DFT results

cubic Ba3GeS5 (P-43m, no. 215) by DFT (PBEsol) -> mean clamped-ion dielectric constant 4.999, isotropically averaged refractive index n(λ → ∞) 2.236, birefringence (ne − no) 0.000
TaNb5N10 (Cm) by DFT (r2SCAN) -> mean clamped-ion dielectric constant 11.20, isotropically averaged refractive index n(λ → ∞) 3.346